crystal	case	theory	remark	log10 of the uptake selectivity for Mo(110) over Si3N4 (ratio of rates) at 150 °C	log10 of the uptake selectivity for Mo(110) over Si3N4 (ratio of rates) at 250 °C	log10 of the uptake selectivity for Mo(110) over Si3N4 (ratio of rates) at 350 °C
bare Mo(110) surface versus an amorphous Si3N4 surface with 4.3 NH2 per nm² and 4.3 NH per nm²	initial uptake of bis(cyclopentadienyl)dihydridomolybdenum after the inhibitor aniline (100 Pa; a full layer wherever it stays), P_prec = 10 Pa	transition-state theory on r2SCAN+rVV10 (no better than guessing on published processes)	this method missed its lab check on sticking probabilities; first steps on ideal surfaces, not a film's selectivity; one patch of a glass that a learned potential made; the slab has a lower form; this approach missed its lab check on selectivity; uptake on Mo(110) is rough	-1.2	-0.9	-0.7